Within HSE06 on r2SCAN geometries, a Zn atom (bonded to 4 O; 3.75 Å from the defect) at interstitial H (charge -1; as H on metal; nearest metals Zn at 1.6 Å, Zn at 1.7 Å, Zn at 2.8 Å, Zn at 3.1 Å and Zn at 3.2 Å) in amorphous In-Zn oxide (In:Zn = 1:3) (remark: such values missed their lab check; a learned potential made the glass; usually not the lowest form at this charge; includes a lasting rearrangement of the glass) is found to have a ⁶⁷Zn quadrupole coupling C_Q (eQV_zz/h) of 21.1 MHz. Within r2SCAN, a Zn atom (bonded to 4 O; 3.31 Å from the defect) at interstitial H (charge -1; as a hydroxyl; nearest metals Zn at 2.4 Å, Zn at 2.4 Å, Zn at 2.5 Å, Ga at 2.6 Å and Zn at 2.8 Å) in amorphous Ga-Zn oxide (Ga:Zn = 1:5) (remark: such values missed their lab check; a learned potential made the glass; metals trap two of the electrons, and in HSE06 such forms are almost never as stable as charge +1) is found to have a ⁶⁷Zn quadrupole coupling C_Q (eQV_zz/h) of 18.4 MHz and a quadrupolar asymmetry parameter ηQ of 0.11. Within r2SCAN with semicore states, a Zn atom (bonded to 4 O at 1.91 to 2.02 Å) in non-crystalline In-Zn oxide of metal composition In:Zn = 1:5 (defect-free, quenched sample 4) (remark: such values missed their lab check; a learned potential made the glass) is found to have a ⁶⁷Zn quadrupole coupling C_Q (eQV_zz/h) of -21.8 MHz. A Zn atom (bonded to 4 O; 3.30 Å from the defect) at an O vacancy (charge +2; the missing O was bonded to 3 Ga; nearest metals Ga at 2.5 Å, Ga at 3.3 Å, Zn at 3.3 Å, Zn at 3.4 Å and Ga at 3.5 Å) in non-crystalline Ga-Zn oxide of metal composition Ga:Zn = 2:1 was studied in LAK on r2SCAN geometries (remark: such values missed their lab check; a learned potential made the glass; includes a lasting rearrangement of the glass), where its ⁶⁷Zn quadrupole coupling C_Q (eQV_zz/h) equals -17.0 MHz. A Zn atom (neighbours O at 1.85, 1.87 and 1.96 Å; nearest metal Zn at 2.94 Å; 2.37 Å from the defect) at an O vacancy (charge +2; the missing O was bonded to 4 Zn; nearest metals Zn at 1.9 Å, Zn at 2.2 Å, Zn at 2.4 Å, Zn at 2.7 Å and Zn at 2.9 Å) in amorphous In-Ga-Zn oxide (In:Ga:Zn = 1:1:2) was studied in LAK on r2SCAN geometries (remark: such values missed their lab check; a learned potential made the glass), where its ⁶⁷Zn quadrupole coupling C_Q (eQV_zz/h) equals 52.5 MHz and its quadrupolar asymmetry parameter ηQ equals 0.44. A Zn atom (bonded to 4 O; to 5 O without the defect; 3.73 Å from the defect) at interstitial H (charge -1; as H on metal; nearest metals Zn at 1.6 Å, Zn at 1.6 Å, Ga at 3.0 Å, Zn at 3.5 Å and Zn at 3.6 Å) in non-crystalline Ga-Zn oxide of metal composition Ga:Zn = 1:2 was studied in r2SCAN (remark: such values missed their lab check; a learned potential made the glass; usually not the lowest form at this charge; includes a lasting rearrangement of the glass), where its ⁶⁷Zn quadrupole coupling C_Q (eQV_zz/h) equals -17.5 MHz and its quadrupolar asymmetry parameter ηQ equals 0.13. Within LAK on r2SCAN geometries, a Zn atom (bonded to 4 O and 1 H; to 4 O without the defect; 2.12 Å from the defect) at interstitial H (charge -1; as H on metal; nearest metals Zn at 1.6 Å, In at 1.9 Å, Zn at 2.1 Å, Zn at 2.6 Å and Zn at 3.2 Å) in non-crystalline In-Zn oxide of metal composition In:Zn = 1:2 (remark: such values missed their lab check; a learned potential made the glass; usually not the lowest form at this charge) is found to have a ⁶⁷Zn quadrupole coupling C_Q (eQV_zz/h) of -20.1 MHz. Within HSE06 on r2SCAN geometries, a Zn atom (bonded to 4 O; 2.22 Å from the defect) at interstitial H (charge -1; as a hydroxyl; nearest metals Zn at 2.2 Å, Zn at 2.5 Å, Ga at 2.7 Å, Ga at 2.8 Å and Ga at 3.0 Å) in non-crystalline Ga-Zn oxide of metal composition Ga:Zn = 1:1 (remark: such values missed their lab check; a learned potential made the glass; metals trap two of the electrons) is found to have a ⁶⁷Zn quadrupole coupling C_Q (eQV_zz/h) of 26.1 MHz. Within r2SCAN with semicore states, a Zn atom (bonded to 4 O at 1.91 to 2.03 Å) in a-InGaZnO (In:Ga:Zn = 5:1:6) (defect-free, quenched sample 6) (remark: such values missed their lab check; a learned potential made the glass) is found to have a ⁶⁷Zn quadrupole coupling C_Q (eQV_zz/h) of 31.8 MHz. A Zn atom (bonded to 4 O at 1.94 to 2.09 Å) in a-InGaZnO (In:Ga:Zn = 2:1:3) (defect-free, quenched sample 6) was studied in LAK on r2SCAN geometries (remark: such values missed their lab check; a learned potential made the glass), where its ⁶⁷Zn quadrupole coupling C_Q (eQV_zz/h) equals -12.7 MHz. A Zn atom (bonded to 4 O; 3.16 Å from the defect) at interstitial H (charge -1; as a hydroxyl; nearest metals Ga at 2.3 Å, Zn at 2.4 Å, Ga at 2.6 Å, Ga at 3.1 Å and Zn at 3.2 Å) in non-crystalline Ga-Zn oxide of metal composition Ga:Zn = 5:1 was studied in LAK on r2SCAN geometries (remark: such values missed their lab check; a learned potential made the glass; metals trap two of the electrons), where its ⁶⁷Zn quadrupole coupling C_Q (eQV_zz/h) equals 21.9 MHz. Within r2SCAN, a Zn atom (bonded to 4 O; 2.61 Å from the defect) at an O vacancy holding one H (charge +1; as H on metal; the missing O was bonded to 2 In and 1 Zn; nearest metals In at 2.1 Å, Zn at 2.5 Å, Zn at 2.6 Å, In at 2.7 Å and Zn at 3.2 Å) in a-InGaZnO (In:Ga:Zn = 2:1:2) (remark: such values missed their lab check; a learned potential made the glass) is found to have a ⁶⁷Zn quadrupole coupling C_Q (eQV_zz/h) of -17.6 MHz and a quadrupolar asymmetry parameter ηQ of 0.87. A Zn atom (bonded to 4 O; 3.19 Å from the defect) at an O vacancy holding two H (charge +2; as one H on metal and a hydroxyl; the missing O was bonded to 1 Ga and 3 Zn; nearest metals Ga at 1.6 Å, Zn at 2.1 Å, Zn at 2.1 Å, Zn at 2.6 Å and In at 3.4 Å) in amorphous In-Ga-Zn oxide (In:Ga:Zn = 1:3:6) was studied in r2SCAN (remark: such values missed their lab check; a learned potential made the glass), where its ⁶⁷Zn quadrupole coupling C_Q (eQV_zz/h) equals 30.4 MHz and its quadrupolar asymmetry parameter ηQ equals 0.66.